Simulation summary

InBSF$_{4}$ (space group F$\bar{4}$3m) was studied in r2SCAN (remark: without LO-TO splitting), where its highest phonon wavenumber at q = 0 (without LO–TO splitting) equals 1041 cm-1.
Within PET-OMat-S (machine-learned potential), HfTi4V2N7 (space group R3m) (-0.75% biaxial strain in the (0001) plane) is found to have a strain-induced change in total energy of 1.520 meV per atom and a half-trace of the in-plane stress tensor (compression negative) of -3.372 GPa.
TiGeO4 (space group F-43m) (at 1.5 GPa) was studied in B3PW91, where its theoretical lowest direct band-gap energy E$_{dir}$ equals 6.543 eV.
Within r²SCAN+D3(BJ), scandium rhenium oxide (Sc$_{2}$ReO$_{5}$) (space group P4/n) is found to have an orientationally averaged effective hole mass (harmonic average) of 1.697 m0.
Ti$_{2}$HfCN$_{2}$ (space group Imm2) ([100] axis strained uniaxially by +1%) was studied in LAK, where its mean density of states in a window of roughly ±0.2 eV centred on E$_{F}$ equals 0.346 states/eV per atom.
Within PBEsol, NbW2Mo (space group Cmm2) (-3% biaxial strain in the (010) plane, other dimensions held) is found to have a mean nearest-neighbor separation of 2.647 Å, a shortest bond length from W to its first coordination sphere of 2.629 Å and a maximum distance from W to its first-shell neighbors of 3.163 Å.
Sr3HfTi2O9 (space group P4/mmm) (+0.8% biaxial strain in the (110) plane) was studied in r2SCAN, where its strain-induced change in total energy equals 1.679 meV per atom and its half-trace of the in-plane stress tensor (compression negative) equals 2.898 GPa.
Ti3WSi4 (space group Pmmm) was studied in PBEsol, where its mean atomic volume equals 14.2 Å³ per atom.
thortveitite-type cadmium diarsenate ([001] axis strained uniaxially by -3.6%) was studied in HSE06@PBE, where its theoretical VBM–CBM gap equals 3.41 eV.
Within SevenNet-l3i5+D3(BJ) (machine-learned potential), Cs$_{2}$O (dicesium oxide) (space group Pnma) is found to have a relative energy vs. the R$\bar{3}$m polymorph of 60.71 meV per atom.
Within PBEsol, zirconium tungsten telluride (ZrWTe$_{8}$) (space group P422) ([110] axis strained uniaxially by +2.4%) is found to have a mean atomic volume of 29.3 Å³ per atom.
Within PBEsol, the Fe-Pt-Ni compound Fe$_{2}$Pt$_{3}$Ni$_{3}$ (space group P$\bar{4}$m2) ((001) in-plane biaxial strain of -2%) is found to have a strain perpendicular to the (001) plane of 2.239 %.
Within PET-MAD-S 1.6 (machine-learned potential), zirconium molybdenum carbide (ZrMoC$_{2}$) (space group P4/mmm) (same cell size and shape as TaMoC$_{2}$) is found to have an elastic modulus C$_{44}$ of 103.2 GPa, a ν$_{VRH}$ of 0.323, a polycrystalline longitudinal elastic wave velocity v$_{l}$ of 8.130 km/s, a transverse elastic wave velocity in the polycrystal of 4.161 km/s and a Debye temperature from elastic constants of 629.1 K.
Within PBEsol, barium palladium sulfide (BaPdS$_{2}$) (space group Imma) is found to have a mean atomic volume of 21.8 Å³ per atom.
Within MACE-MPA-0 (machine-learned potential), sodium niobium oxide (NaNb$_{2}$O$_{5}$) (space group Cmmm) is found to have a mean atomic volume of 12.9 Å³ per atom.
Within PW91, ordered W$_{0.5}$Mo$_{0.5}$O$_{3}$ (space group P2$_{1}$) ([010] axis strained uniaxially by -0.75%) is found to have a mean atomic volume of 14.2 Å³ per atom.
LuNbO$_{4}$ (lutetium orthoniobate) (space group P$\bar{4}$m2) (pressurized to 10 GPa) was studied in PBEsol (remark: doubtful), where its lattice constant c equals 5.117 Å.
Experiment gives unstrained SiC (cubic, F-43m) a smallest direct gap of 6.0 eV (300 K). Within PBE+D3, 3C-carborundum (space group F$\bar{4}$3m) ((001) in-plane biaxial strain of +1%) is found to have a theoretical lowest direct band-gap energy E$_{dir}$ of 4.559 eV.
Within PW91, beta′-ZnAg is found to have a mean density of states in a window of roughly ±0.2 eV centred on E$_{F}$ of 0.244 states/eV per atom.
Within revPBE, TiSn$_{2}$S$_{3}$Se$_{3}$ (space group P3m1) is found to have a theoretical VBM–CBM gap of 0.24 eV.
Within GW (G₀W₀@PBE), ordered Hf$_{0.5}$Zr$_{0.5}$O$_{2}$ (space group Pc) is found to have a theoretical lowest direct band-gap energy E$_{dir}$ of 5.404 eV.
the W-Co compound WCo$_{7}$ (space group Pmm2) was studied in PBE, where its calculated density equals 10.84 g/cm^3, its mean nearest-neighbor separation equals 2.473 Å, its unit-cell parameter a equals 2.582 Å, its lattice constant b equals 4.063 Å, its lattice constant c equals 8.709 Å and its mean W-site bond distance (CN = 12) equals 2.570 Å.
SrPbTi2O6 (space group P4/mmm) (+1.5% biaxial strain in the (001) plane) was studied in PBEsol, where its mean atomic volume equals 12.2 Å³ per atom.
As measured, NiTi (B2, Pm-3m) has a formation enthalpy of -67 kJ/mol. the Ni-Ti compound NiTi (space group R$\bar{3}$m) was studied in LDA, where its formation enthalpy equals -0.12 eV/atom.